Cu [Fm-3m], substitutional Al-W pair (both on Cu sites), 108-site supercell, pair separation 4.42 Å, lattice-site separation 4.37 Å, 2 common host neighbors by r²SCAN -> minimum W-Cu distance 2.56 Å, distance of the tungsten atom from its nominal lattice position 0.02 Å